compound, system, functional, remark, estimated outward kinetic energy E_k retained by Ga(OH) after ejection by a recoil of 6.641 eV [eV]
"OH/H-terminated GaAs(110) surface, with one OH atop every topmost Ga and one H atop every topmost As", "recoil ejection of Ga(OH) from the surface, Ga(OH) with 3 Ga-As bonds to the surface given a translational kick straight out along the normal, its Ga starting 1.94 Å under the highest atom, in a 1.35 nm² cell at 0 K", r2SCAN molecular dynamics, "not checked against measurements; may be off, as the trajectory didn't conserve energy well", 0.13